Calculations on an In atom (neighbours O at 2.07, 2.09, 2.18, 2.23 and 2.59 Å; H at 1.83 Å; nearest metal Ga at 3.11 Å; 1.83 Å from the defect) at interstitial H (charge -1; as H on metal; nearest metals In at 1.8 Å, Zn at 2.0 Å, In at 2.2 Å, In at 2.7 Å and Zn at 2.8 Å) in non-crystalline InGaZnO₄ with LAK on r2SCAN geometries (remark: such values missed their lab check, which had only other elements; a learned potential made the glass; usually not the lowest form at this charge; the sign means little, as η is near 1) yield a C_Q(¹¹⁵In) of 282 MHz and an electric field gradient asymmetry parameter of 0.91.